DFT results

With r2SCAN+rVV10, we obtain for an m-HfO2 (001) slab in vacuum (P21/c, 3 cation layers) (without adsorbed species) (remark: not checked against measurements; it may have no barrier to the lower form; only metastable) a mean cation Bader charge in cation layer 1 (counted from the face with the higher vacuum level) of 2.59 e, a mean cation Bader charge in cation layer 2 (counted from the face with the higher vacuum level) of 2.65 e and a mean cation Bader charge in cation layer 3 (counted from the face with the higher vacuum level) of 2.57 e.

With r2SCAN+rVV10, we obtain for a freestanding (101)-oriented ZrO2 thin film 4 cation layers thick, cut from the ferroelectric orthorhombic Pca2_1 phase (polar axis [001], no adsorbates) (remark: not checked against measurements) a mean cation Bader charge in cation layer 1 (counted from the polarization's positive face) of 2.58 e, a mean cation Bader charge in cation layer 2 (counted from the polarization's positive face) of 2.66 e, a mean cation Bader charge in cation layer 3 (counted from the polarization's positive face) of 2.66 e and a mean cation Bader charge in cation layer 4 (counted from the polarization's positive face) of 2.60 e.